With r2SCAN meta-GGA, we obtain for a Zn atom (bonded to 4 O; 3.54 Å from the defect) at an O vacancy (charge +2; the missing O was bonded to 1 Ga and 2 Zn; nearest metals Zn at 2.0 Å, Ga at 2.0 Å, Zn at 2.2 Å, Ga at 3.2 Å and Zn at 3.2 Å) in amorphous Ga-Zn mixed oxide with a molar Ga-to-Zn ratio of 1:2 (remark: not checked against measurements; a learned potential made the glass; includes a lasting rearrangement of the glass; without the cell's charged background, about 0.2 eV higher per unit of positive charge; with the core hole its sign may differ) an initial-state Zn 1s binding energy relative to the average for zinc in the defect-free film of 0.12 eV and a ΔEB(Zn 1s, initial state) with respect to the same site in the defect-free cell of 0.14 eV.